DFT results

Within SevenNet-0 (machine-learned potential), Zr4TiN5 (space group C2/m) (remark: without LO-TO splitting) is found to have a highest optical phonon frequency at Γ of 475 1/cm. Within SevenNet-l3i5 (machine-learned potential), Ir3PdCu2 (space group P4mm) is found to have an elastic stiffness constant C44 of 90.71 GPa, a ν (Hill average) of 0.345, a polycrystalline longitudinal sound velocity of 4.152 km s⁻¹, an aggregate shear-wave velocity V_S of 2.022 km s⁻¹ and a Debye temperature from elastic wave velocities of 280.6 K. Within PBEsol, Fe2CoNi3 (space group P2/m) is found to have a DOS near E_F (about ±0.2 eV) of 0.770 states/eV per atom, a DOS spin polarization near E_F of -55.93 % and a largest atomic spin magnetic moment of 2.594 μ_B. KLa2MnO5 (space group Immm) (spins 120° spiral) was studied in AM05, where its DOS near E_F (about ±0.4 eV) equals 0.243 states/eV per atom, its largest atomic spin magnetic moment equals 3.491 μ_B and its energy difference ΔE with respect to the FM-initialised solution equals 93.07 meV per Mn atom.